formula	case	method	remark	result
aqueous cleavage of the In-O bond of [In(OH)3-OSi(OH)3]⁻ (a cluster model of a silicate of In) by H2O2 (keeping its O-O bond)	3 additional explicit water molecules, 1 M etchant, pathway in which the metal first binds the incoming group	ωB97M-V/C-PCM//B3LYP-D4	this method missed its lab check; the metal has fewer neighbors than in many solids, so may react far more easily than its film; the metal may hold too few waters; ωB97M-V's barriers on metals are below measured ones; forms with a further bridge, which can be much lower, were left out	Gibbs energy barrier at 25 °C (largest rise from the reactants or any minimum reached first) 44.7 kJ/mol; log10 of the Eyring rate per bond in s⁻¹ (25 °C, 1 mol/L of etchant) 5.0
SiO$_2$(101) (α-cristobalite, 4.9 single silanols/nm²)	band of the C-H stretch of CH2 bonded to C and N (the higher in wavenumber of 2 such; one mode per cell) at the reacting site before the step O-Hf(NEtMe)(OH)2* + H2O → O-Hf(OH)3* + HNEtMe (earlier: Hf(NEtMe)4 binds at O-H and loses NEtMe as HNEtMe, then H2O replaces the grafted group's NEtMe with OH, releasing HNEtMe (twice)), cell covering 1.6 square nanometres	rev-vdW-DF2	such values missed their lab check in r2SCAN+rVV10	harmonic wavenumber 2966 cm-1
clean a-HfO$_2$ slab	surface O atom (bonded to H and 2 Hf; donating an H bond to O; 0.2 Å above the adsorbate-free surface's top heavy atom) beside reacted EtOH (split into C2H5O (on Hf) and H (on O)), adsorption density 0.84 nm⁻²	PBEsol ΔSCF on r²SCAN+rVV10 geometries	its lab check passed, but had no case like this; one small patch, and a learned potential made the glass; other products may be lower	core-level O 1s binding energy (from the vacuum level of the adsorbate-free surface, calibrated to one measured line) 536.99 eV; core-level O 1s binding-energy shift (relative to the substrate's own line) 1.22 eV
amorphous In-Ga-Zn oxide (In:Ga:Zn = 3:2:1)	O atom (bonded to 3 In and 1 Zn; 3.85 Å from the defect) at an O vacancy holding one H (charge -1; as H on metal; the missing O was bonded to 4 In; nearest metals In at 1.9 Å, In at 2.1 Å, In at 2.4 Å, In at 2.9 Å and Ga at 3.5 Å)	HSE06 on r²SCAN geometries	such values missed their lab check; a learned potential made the glass; it may ionize in a larger cell; metals trap two of the electrons, and in HSE06 such forms are almost never as stable as charge +1	quadrupole coupling C_Q of ¹⁷O 3.57 MHz